Simulation summary

ordered PdGe0.125Si0.875 in Pm, fixed Ni8GeSi7 cell | PBE | DOS within ~0.4 eV of E_F 0.207 states/eV per atom
PbSrHf2O6 in Pmm2 | SevenNet-l3i5+D3(BJ) (machine-learned potential) | lowest zone-centre optic mode frequency (negative when imaginary) 46.86 1/cm